{"compound": "Si3C2Sn", "space_group": "P3m1", "system": "at 6 GPa", "method": "rev-vdW-DF2", "computed energy band gap [eV]": 0.00}
{"compound": "PbMgSe2", "space_group": "P3m1", "method": "rev-vdW-DF2", "average volume per atom [Å³ per atom]": 27.3}
{"compound": "tetragonal IrRh2Al", "space_group": "P4/mmm", "system": "lattice fixed to that of IrCo2Al", "method": "PW91", "computed energy band gap [eV]": 0.00}
{"compound": "Ta4NbV3C4", "space_group": "Pm", "method": "DFT-PBEsol", "DOS near EF (about ±0.4 eV) [states/eV per atom]": 0.434}
{"compound": "SnSi2", "space_group": "Cm", "method": "DFT-PBE", "remark": "doubtful", "DOS near EF (about ±0.4 eV) [states/eV per atom]": 0.099}
{"compound": "hexagonal InAlO3", "space_group": "P6_3/mmc", "method": "DFT-PBE", "remark": "without LO-TO splitting", "maximum zone-center phonon frequency (no LO-TO splitting) [cm-1]": 738}
{"compound": "hexagonal AlN", "space_group": "P6_3/mmc", "method": "DFT (LDA)", "static dielectric constant κ": 17.8, "experimental value": "AlN (hexagonal, P63mc): static permittivity = 9.1"}
{"compound": "hexagonal La2AlAs3", "space_group": "P-6m2", "method": "DFT-PBEsol", "average volume per atom [Å³ per atom]": 25.4}